Q: What does r²SCAN+rVV10 give for a freestanding HfO2 membrane with (001) faces and 6 cation layers, derived from the antipolar orthorhombic Pbca polymorph (indexed on a 10.0 × 5.2 × 5.0 Å cell, at +3% biaxial strain, bare) (remark: not checked against measurements)?
A: The spacing between cation layers 1 and 2 (counted from the surface, mean of both faces) is 2.555 Å, the spacing between cation layers 2 and 3 (counted from the surface, mean of both faces) is 2.495 Å and the spacing between cation layers 3 and 4 (counted from the surface, mean of both faces) is 2.480 Å.

Q: What does r²SCAN+rVV10 give for a freestanding ZrO2 membrane with (100) faces and 6 cation layers, derived from the antipolar orthorhombic Pbca polymorph (indexed on a 10.1 × 5.3 × 5.1 Å cell, with 2 HF taken up on each face per 27 Å² cell) (remark: not checked against measurements)?
A: The spacing between cation layers 1 and 2 (counted from the surface, mean of both faces) is 2.324 Å, the spacing between cation layers 2 and 3 (counted from the surface, mean of both faces) is 2.709 Å and the spacing between cation layers 3 and 4 (counted from the surface, mean of both faces) is 2.327 Å.